Simulation summary

Compound & Case & Method & Remark & Result \\
\hline
reaction MoCp(CO)2* → Mo(CO)2* + (Cp)* on Mo(321) & - & RPBE//rev-vdW-DF2 & the saddle has no imaginary mode on a rigid slab; the barrier may be too low, as DFT didn't follow the whole path; the saddle is mainly another motion than the bond's breaking & activation energy from the adsorbed reactant 0.31 eV \\
reaction Ru(dmbd)(CO)3* → Ru(dmbd)(CO)2* + CO* on Ru(0001) precovered with 7.5 NH per nm² & 1.59 nm² cell, dmbd: 2,3-dimethylbutadiene & rev-vdW-DF2 & this method missed its lab check on clean surfaces' barriers & activation energy from the adsorbed reactant 0.14 eV; transition-state level on the energy profile, with the gas-phase reactant as zero -2.82 eV; ΔE$_{TS}$ relative to the clean surface (gas-phase reference for both) 0.75 eV \\
reaction cyclo[CH2CHCHCHCHCH]* → C6H6* + H* on Al-terminated Al3Ti(110) & - & rev-vdW-DF2 & this method missed its lab check & activation energy from the adsorbed reactant 0.74 eV \\
reaction Rh(EtCp)(CO)2* → Rh(CO)2* + (EtCp)* on Rh(111) & - & rev-vdW-DF2 & this method missed its lab check; it probably has a faster way to split; DFT didn't follow the whole path & activation energy from the adsorbed reactant 0.33 eV; transition-state level on the energy profile, with the gas-phase reactant as zero -3.04 eV \\
cleavage of adsorbed CH$_3$CC into CH$_3$C* and C* at the CsCl-type RuSi(110) surface terminated by Ru and Si atoms & - & r2SCAN+rVV10//rev-vdW-DF2 & the same calculation in rev-vdW-DF2 missed its lab check; a much lower path may exist & activation energy from the adsorbed reactant 1.59 eV \\
elementary step cyclo[CH(SiI$_2$)CHCHCHCH]* → cyclo[CH(SiI)CHCHCHCH]* + I* on the Co/Si-terminated CoSi(100) surface & - & RPBE//rev-vdW-DF2 & a bond is so stretched that an adsorbate may be little more than its pieces & activation energy from the adsorbed reactant 0.28 eV \\
surface reaction CH$_2$C_ads → CHC_ads + H_ads on Ir(111) with 3.9 × 10¹⁴ cm⁻² of preadsorbed I & 1.03 nm² cell & r2SCAN+rVV10//rev-vdW-DF2 & the same calculation in rev-vdW-DF2 missed its lab check on clean surfaces' barriers & activation energy from the adsorbed reactant 1.60 eV; E$_{TS}$ − E(separately adsorbed products) 0.75 eV; ΔE$_{TS}$ relative to the clean surface (gas-phase reference for both) 0.58 eV \\
WOI$_2$(ads) → WI$_2$(ads) + O(ads) on Si-terminated tetragonal WSi$_2$(112) & - & optB88-vdW//rev-vdW-DF2 & the same calculation in rev-vdW-DF2 missed its lab check; the surface itself rearranges; the saddle has no imaginary mode on a rigid slab; the barrier may be too low, as DFT didn't follow the whole path & activation energy from the adsorbed reactant 0.58 eV \\
elementary step SiH$_3$OC(CH$_3$)(CHC(CH$_3$)(O))* → acac* + SiH$_3$* over the Ni/Si-terminated NiSi(111) slab & acac: acetylacetonate & rev-vdW-DF2 & this method missed its lab check; a lower, chelated state may have been missed & activation energy from the adsorbed reactant 0.32 eV \\
CH₃CH₂C(O)CCHCHC* dissociation into CH₃CH₂CO* and CCHCHC* on Co(0001) & - & rev-vdW-DF2 & this method missed its lab check & activation energy from the adsorbed reactant 0.52 eV \\
elementary step CCCHCHCHCO* + * → CCHCHCHCC* + O* on Cu(111) & - & rev-vdW-DF2 & this method missed its lab check & activation energy from the adsorbed reactant 1.17 eV \\
the reaction Si2H6* → 2 SiH3* on Si-terminated C54-TiSi2(111) precovered with 3.7 N(CH3)2 per nm² & 1.36 nm² cell & rev-vdW-DF2 & this method missed its lab check on clean surfaces' barriers; an adsorbed state may be short-lived; it may split as it lands; the layer rearranges into a higher form than its reference, and a lower one may exist & activation energy from the adsorbed reactant 0.79 eV \\
Ta(NH)F$_5$* → TaF$_5$* + NH* on the N-terminated ε-TaN(10$\bar{1}$1) surface & - & rev-vdW-DF2 & this method missed its lab check; the barrier may be far too high, as the path may not begin at the reactant's lowest pose & activation energy from the adsorbed reactant 0.67 eV \\
elementary step SiBr$_3$* + * → SiBr$_2$* + Br* on W(110) & - & rev-vdW-DF2 & this method missed its lab check; a reactant or product has no intact minimum; further bonds break past the saddle & activation energy from the adsorbed reactant 0.01 eV \\
reaction Rh(Me-amd)* → Rh* + Me-amd* on Al/Rh-terminated RhAl(110) & Me-amd: N,N'-dimethylacetamidinate & r2SCAN+rVV10//rev-vdW-DF2 & the same calculation in rev-vdW-DF2 missed its lab check & activation energy from the adsorbed reactant 0.06 eV \\
the reaction AlFI3* → AlFI2* + I* on Al-terminated γ-TiAl(110) & - & rev-vdW-DF2 & this method missed its lab check & activation energy from the adsorbed reactant 0.47 eV \\
elementary step C$_2$H$_4$* → 2CH$_2$* on the Ni(111) surface & - & r2SCAN+rVV10//rev-vdW-DF2 & the same calculation in rev-vdW-DF2 missed its lab check & activation energy from the adsorbed reactant 0.95 eV; transition-state level on the energy profile, with the gas-phase reactant as zero -0.34 eV \\
the reaction CHCHNH2* → CHCHNH* + H* on Si-terminated NiSi2(111) & - & RPBE//rev-vdW-DF2 & - & activation energy from the adsorbed reactant 0.92 eV \\
Ti(CH$_3$CH(CH$_3$)O)(NH$_3$)* → Ti(NH$_3$)* + CH$_3$CH(CH$_3$)O* on the N/Ti-terminated TiN(100) surface & - & optB88-vdW//rev-vdW-DF2 & the same calculation in rev-vdW-DF2 missed its lab check; the top lies below the separated reactants or products & activation energy from the adsorbed reactant 1.06 eV \\
MoO(NH$_3$)Cl$_4$* dissociation to MoOCl$_4$* + NH$_3$* on β-Mo$_2$N(001) (Mo/N termination) & - & optB88-vdW//rev-vdW-DF2 & the same calculation in rev-vdW-DF2 missed its lab check; only an estimate, as no saddle converged; further bonds break past the saddle & activation energy from the adsorbed reactant 0.46 eV \\